First-principles data

HSE06 run on monoclinic CsRbK2Pt2Te4 [C2, monoclinic], +1% (010) biaxial strain finished: volume = 36 Å³/atom
SOGGA11 run on monoclinic Au8Zn2Ga [C2/m, monoclinic] finished: calculated band gap = 0.0 eV
rigid-ion Morse (force field) run on cubic Ca3GeO5 [P-43m, cubic] (remark: without LO-TO splitting) finished: highest zone-center phonon frequency = 942 cm-1
PBEsol+DMFT run on monoclinic NbFe2Au8 [C2/m, monoclinic] finished: largest lasting moment of a d shell in the paramagnet = 2.698 μB, largest instantaneous moment of a d shell = 2.827 μB
PET-OMat-S (machine-learned potential) run on Ni3B2 [Immm], -2% uniaxial strain along [001] finished: volume = 9 Å³/atom
HSE06 run on rhombohedral Ba3NiO4 [R-3c, rhombohedral], ε_[0001] = +1%, uniaxial finished: largest spin moment on one atom = 1.484 μB
HSE06 run on tetragonal Ta2Pt2AlIn [P-4m2, tetragonal] finished: calculated smallest direct gap = 1.358 eV, shear modulus (Hill average) = 85.84 GPa, Young's modulus (Hill average) = 223.2 GPa, elastic constant C11 = 309.2 GPa, elastic constant C12 = 108.1 GPa, elastic constant C13 = 140.2 GPa
MS-B86bl run on tetragonal NaCaIrH6 [P4/nmm, tetragonal], +0.8% (001) biaxial strain finished: energy relative to the unstrained cell = 0.275 meV/atom, mean in-plane stress, positive in tension = 0.624 GPa